L12 Ir$_3$Ti (111) surface, 8.9 Å film / DFT-HSE06 / computed energy band gap 0.00 eV
trigonal vanadium(IV) telluride (VTe$_2$) [P$\bar{3}$m1], Pt$_{\mathrm{V}}$ center, 1 in 9 / PBEsol+DMFT / max. long-lived d moment (PM state) 1.496 μ_B / largest unscreened (instantaneous) d-shell local moment 2.303 μ_B
orthorhombic aluminium tetraoxycarbide (Al$_4$CO$_4$) [Cmc2$_1$], (110) facet, 9.6 Å film / WC / electron affinity (EA) 3.96 eV
Sr2MgRh4As3 [C222], Ga substituting for As (4-fold site), 1 in 9 / DFT-r2SCAN / energy of substitution 0.53 eV
monoclinic ordered Sn$_{0.0625}$Ge$_{0.9375}$ [Cm], neutral Sn$_{\mathrm{Ge}}$ center (site 14 of 15), 48-atom cell / DFT-r2SCAN / average outward movement of the atoms coordinating the defect site 0.131 Å / maximum host-atom displacement 0.138 Å
tetragonal Zn$_4$TaZr$_5$ [P4/mmm] / BEEF-vdW (remark: doubtful: it includes the strain energy of another functional's geometry) / enthalpy of formation -0.19 eV per atom
rhombohedral ZnNiY$_2$O$_6$ [R$\bar{3}$], Cd$_{\mathrm{Zn}}$ center, 1 in 4 / DFT (LDA) / computed largest energy gap near the Fermi level 0.988 eV / computed HOMO-LUMO gap 0.988 eV
orthorhombic Hg$_2$CdSeTe$_2$ (100) surface [Imm2], 11.3 Å film / vdW-DF3-opt1 / electron affinity (EA) 4.77 eV
WTiO4 [I41md], (110) surface, 9.5 Å film / DFT-HSE06 / computed energy band gap 0.00 eV
Y6Ga2Al [P-62m], neutral Y vacancy (11-fold site), 27-atom cell, from the pure elements / PET-OMat-S (machine-learned potential) / formation enthalpy 1.94 eV
Ca2HgI4 [R-3m], sheet, 1 layer / SCAN+rVV10 / energy of cleavage 0.14 J/m2
CoAu2Cu3Sn6 [P3m1], neutral Cu vacancy (next to 1 Au, 1 Cu and 6 Sn), 36-atom cell, from the pure elements / DFT-r2SCAN / formation enthalpy 0.37 eV
tetragonal Zn$_2$Rh$_2$Y (100) surface [P4/mbm], 7.2 Å film / HSE12 / DOS within ~0.2 eV of E$_F$ 0.340 states/eV per atom
orthorhombic HgAgSI (010) surface [P2$_1$2$_1$2$_1$], 3.8 Å film / HSEsol / computed energy band gap 3.11 eV
tetragonal Pd$_4$Pt$_5$Rh (110) surface [P4/mmm], 5.8 Å film / vdW-DF-C09 / DOS within ~0.2 eV of E$_F$ 1.936 states/eV per atom
triclinic SnInCuTe$_3$Se [P1] / PET-MAD-S 1.6+D3(BJ) (machine-learned potential) / atomic volume 30.7 Å³/atom
YPt2Cu [P4/mmm], Ni substituting for Pt, 1 in 16 / DFT-r2SCAN / DOS within ~0.4 eV of E$_F$ 0.170 states/eV per atom
triclinic Sb$_2$VO$_5$ [P$\bar{1}$] / RS-DDH (remark: doubtful) / computed largest energy gap near the Fermi level 3.086 eV
CaY2In9 [P4/mmm], neutral In vacancy (site 2 of 4), 24-atom cell / DFT-r2SCAN / average outward movement of the atoms coordinating the defect site -0.045 Å / maximum host-atom displacement 0.162 Å
Sn$_2$CdO$_2$Br$_2$, two-dimensional structure / TASK / valence band maximum below the vacuum level 6.21 eV
monoclinic Pd$_{12}$Rh$_2$Co [C2/m] / DFT-HSE06 (remark: doubtful: it includes the strain energy of another functional's geometry) / enthalpy of formation -0.11 eV per atom
tetragonal Ga$_2$InTe$_4$ [I$\bar{4}$2m] / DFT-HSE06 / computed energy band gap 0.00 eV
orthorhombic Cu$_2$Ti [Cmcm] / PBEsol+DMFT / computed energy band gap 0.00 eV
monoclinic Si$_3$Ge$_2$C$_3$ [C2] / DFT-PBEsol / polycrystalline transverse sound velocity 5.316 km s⁻¹ / Debye temperature Θ$_D$ from the average sound velocity 739.0 K